First-principles data

According to DFT-r2SCAN, the (110) surface of Pb2ZrS4 (Pbam) has a surface formation energy of 0.25 J/m^2. According to DFT-r2SCAN, Gd3FeO6 (Cmc21, orthorhombic) (remark: the magnetic order is undecided) has a magnetic moment per atom of 0.90 μ_B/atom. According to DFT-r2SCAN, Ti3CO2 (Fddd, orthorhombic) has a bulk modulus K of 230 GPa. At the DFT-HSE06 level, BaSr5O6 (C2/m, monoclinic) shows a theoretical smallest valence-to-conduction band separation at the same k-point of 4.42 eV. At the Boltzmann equation in r2SCAN+rVV10 level, Ba2MgS3 (Pnma, orthorhombic) shows an off-diagonal fraction κ_OD/κ_L at 300 K (BTE, r2SCAN) of 6.01 %, a max-to-min anisotropy ratio of the phonon thermal conductivity at 300 K from r²SCAN BTE calculations of 1.85, a lattice thermal conductivity along the least conductive direction at 300 K (dispersion-corrected r2SCAN) of 1.77 W/mK, a mean ratio of phonon line width to phonon frequency at 300 K (DFT-BTE, r2SCAN) of 1.75 % and an average lattice thermal conductivity at 300 K from the Boltzmann transport equation with r2SCAN of 2.42 W/mK. At the DFT-r2SCAN level, an Y3As2Se(103) slab (Immm, orthorhombic) shows a work function Φ of 2.93 eV. At the DFT-HSE06 level, Sc2TiO5 (Pnma) shows a theoretical electronic band gap of 4.91 eV. At the DFT-HSE06 level, NaMnCl3 (R-3) (temperature: 300) shows a τ_4ph⁻¹/τ_tot⁻¹ for heat-carrying phonons at T = 300 K (HSE06, Boltzmann equation) of 13.0 % and a phonon mean free path at 50% cumulative lattice thermal conductivity at 300 K (BTE, HSE06) of 8.9 nm. At the r2SCAN+rVV10 level, Bi2AlSe4Br (C2/m) shows a volume of 26.1 Å³/atom. At the r2SCAN+rVV10 level, ordered Cd0.8Zn0.2Se (I-4, tetragonal) shows a heat of formation of -0.74 eV per atom. According to DFT-r2SCAN, Ti2Ta2In (I4/mmm, tetragonal) has a volume of 18.2 Å³/atom. According to r2SCAN+rVV10, Sc3AuO (I4/mcm, tetragonal) has a magnetic moment per atom of 0.00 μ_B/atom. According to the Boltzmann equation for a metal (r2SCAN, scaled by Ziman's formula, with PBEsol's spin-orbit correction), Sc3HfN4 (Pm-3m, cubic) (spin-orbit: if heavy) has a resistivity due to phonon scattering at 77 K, calculated with Ziman's formula of 0.61 μΩ·cm. At the DFT-HSE06 level, La2SnTe (C2/c, monoclinic) shows a magnetic moment per atom of 0.00 μ_B/atom. According to DFT-r2SCAN, a Fe3InGe2(30-31) slab (P6/mmm, hexagonal) has a surface formation energy of 1.38 J/m^2. According to Meep, on r2SCAN, Fe2Rh5Ge (P4/mmm, tetragonal) has a wire-grid polarizer extinction ratio at 365 nm of 30.8 dB and a wire grid polarizer transmission (365 nm) of 70 %. According to DFT-r2SCAN, V2B (I4/mcm, tetragonal) has a bulk modulus K of 255 GPa. At the DFT-r2SCAN level, a Ni2TiSi(311) slab (Fm-3m, cubic) (NSP calculation) shows a work function Φ of 4.07 eV. According to phonons alone in PBEsol, with the spins held in order, at 300 K, Fe6Ga2Al (C2/m, monoclinic) has an electronic mean free path ℓ (300 K, phonon scattering only) of 11.5 nm and an intrinsic (phonon-limited) resistivity ρ at 300 K of 15.30 μΩ·cm. At the DFT-r2SCAN level, Y3Ir3Al (Cmcm) shows a theoretical density of 10.01 g cm⁻³, an energy relative to competing phases of 3 meV per atom, a crystal binding energy relative to isolated atoms of 6.29 eV per atom and a total DOS at the Fermi energy of 0.53 per eV per atom. According to DFT-r2SCAN, Sr3Ta2O8 (R-3m, rhombohedral) has a theoretical density of 6.11 g cm⁻³, an energy relative to competing phases of 95 meV per atom and a crystal binding energy relative to isolated atoms of 6.60 eV per atom. At the r2SCAN+rVV10 level, InNbS2 (P-6m2, hexagonal) shows a heat of formation of -1.03 eV per atom. According to time-dependent r2SCAN, Al2CS (R-3m, rhombohedral) has a position of the main maximum of −Im(1/ε) in TD-DFT of 19.0 eV. According to DFT-HSE06, Ag2SnTe2S (Cc, monoclinic) has a theoretical smallest valence-to-conduction band separation at the same k-point of 0.32 eV. At the Boltzmann equation in the hybrid HSE06 level, post-perovskite CaPtO3 shows a HSE06 BTE fraction of phonon thermal conductivity arising from intermode tunneling at 300 K of 0.73 %, a ratio of largest to smallest principal lattice thermal conductivity at 300 K from the phonon Boltzmann equation at the HSE06 level of 4.11, a lattice thermal conductivity along the least conductive direction at 300 K (BTE, HSE06) of 11.49 W/mK, an average phonon linewidth as a percentage of frequency at 300 K from a BTE calculation at the HSE06 level of 0.78 % and a directionally averaged HSE06 κ_L at 300 K of 27.1 W/mK. At the r2SCAN+rVV10 level, hexagonal La2O2S shows a theoretical density of 5.77 g cm⁻³, an energy relative to competing phases of -117 meV per atom and a crystal binding energy relative to isolated atoms of 6.95 eV per atom. Experimentally, La2O2S (P-3m1) has a density of 5730 kg/m³. At the DFT-r2SCAN level, Bi4ZnO9 (P2/c, monoclinic) shows a static ε_r of 22.4. At the DFT-r2SCAN level, Sc4NiIr2 (I4/mmm) shows a magnetic moment per atom of 0.00 μ_B/atom. At the r2SCAN+rVV10 level, LiSr2ReN4 (P21/m, monoclinic) shows a heat of formation of -1.07 eV per atom. According to DFT-r2SCAN, a Rb2HgAsBr6(311) slab (Fm-3m, cubic) (remark: perhaps lowered by a distortion) has a surface formation energy of 0.05 J/m^2. According to Boltzmann equation in r2SCAN+rVV10, Sr2MgH6 (P-3, trigonal) (temperature: 300) has an average lattice thermal conductivity at 300 K from the Boltzmann transport equation with r2SCAN of 6.02 W/mK, a lattice thermal conductivity along the least conductive direction at 300 K (dispersion-corrected r2SCAN) of 5.02 W/mK, a ratio of the largest to the smallest principal lattice thermal conductivity at 300 K in r2SCAN with van der Waals interactions of 1.6, an average frequency-normalised phonon broadening at 300 K from r2SCAN including dispersion interactions of 3.4 % and an off-diagonal fraction κ_OD/κ_L at 300 K (BTE, r2SCAN) of 4.78 %. At the DFT-r2SCAN level, LiThAu (P4/nmm, tetragonal) shows a theoretical density of 10.58 g cm⁻³, an energy relative to competing phases of -32 meV per atom, a crystal binding energy relative to isolated atoms of 4.14 eV per atom and a total DOS at the Fermi energy of 0.77 per eV per atom.